Calculated properties

Task: estimate the DFT-r2SCAN result for the (111) facet of osmium digermanide [C2/m].
Answer: γ_surf 1.46 J/m^2

Q: What does r2SCAN+rVV10 give for the (131) facet of CsGd₂CuS₄ [Cmcm]?
A: The γ_surf is 0.68 J/m^2.

Task: estimate the DFT-r2SCAN result for the (0001) facet of ordered Sn₀.₅Ge₀.₅Se [R3m].
Answer: γ_surf 0.03 J/m^2

Task: estimate the DFT-r2SCAN result for the (112) facet of TlAlGeSiO₆ [I4₁/a].
Answer: γ_surf 1.21 J/m^2

Q: What does DFT-r2SCAN give for the (110) facet of YMgAu₂ [Fm3̄m]?
A: The γ_surf is 1.05 J/m^2.

Q: What does DFT-r2SCAN give for the (101) surface of GaGe8As [Imm2] (remark: may be polar)?
A: The γ_surf is 1.06 J/m^2.

Task: estimate the DFT-r2SCAN result for the (011̄1) facet of Na₃Mn₆Ga₂As₆Te₂ [P3̄m1].
Answer: γ_surf 0.40 J/m^2

Q: What does r2SCAN+rVV10 give for the (101̄) facet of HgIn₆Te₄ [P1̄] (remark: perhaps lowered by a distortion)?
A: The γ_surf is 0.36 J/m^2.

Task: estimate the r2SCAN+rVV10 result for the (001) facet of CdIn₂PbP₄ [I4̄] (remark: may be polar).
Answer: γ_surf 0.88 J/m^2

Task: estimate the r2SCAN+rVV10 result for the (001) surface of TaAsS [Immm].
Answer: γ_surf 0.38 J/m^2

Q: What does r2SCAN+rVV10 give for the (201) surface of CsRbTlAsTe3 [P213]?
A: The γ_surf is 0.28 J/m^2.

Q: What does r2SCAN+rVV10 give for the (112̄) facet of Cu₂HgGeTeS₃ [Cm]?
A: The γ_surf is 0.55 J/m^2.